Formula  Symmetry  Case  Method  Remark  Result
Ag2In  Cmcm  +1.5% biaxial strain in the (001) plane, other dimensions held  PBEsol  doubtful: the k-mesh, or the interpolation on it, may be too coarse  lowest optical phonon at the zone centre (negative if imaginary) 62.29 cm⁻¹
InSBr (indium sulfide bromide)  Pmn21, No. 31  -  MACE-MPA-0+D3(BJ) (machine-learned potential)  -  lowest optical phonon at the zone centre (negative if imaginary) 39.98 cm⁻¹
LiAlSiSe4  I-4  -  PET-OMat-S (machine-learned potential)  -  lowest optical phonon at the zone centre (negative if imaginary) 72.33 cm⁻¹
TaVSi2P2  P4mm, No. 99  -  r2SCAN  -  lowest optical phonon at the zone centre (negative if imaginary) 121.7 cm⁻¹
TiNbZn2  P4/mmm, No. 123  under uniaxial strain of -2% in the [100] direction  HSE06  -  lowest optical phonon at the zone centre (negative if imaginary) 164.0 cm⁻¹
Ru2CoCu  R-3m, No. 166  -  PET-OMat-S (machine-learned potential)  -  lowest optical phonon at the zone centre (negative if imaginary) 91.04 cm⁻¹
Rb2CsKAg4S4  C2/m  +2% biaxial strain in the (100) plane  HISS  -  lowest optical phonon at the zone centre (negative if imaginary) 45.76 cm⁻¹
SrPdF6  Fm-3m, No. 225  -  r2SCAN+D3(BJ)  -  lowest optical phonon at the zone centre (negative if imaginary) -45.96 cm⁻¹; mean electronic relative permittivity 2.175; long-wavelength refractive index (mean over directions) 1.475; birefringence (extraordinary less ordinary index) 0.000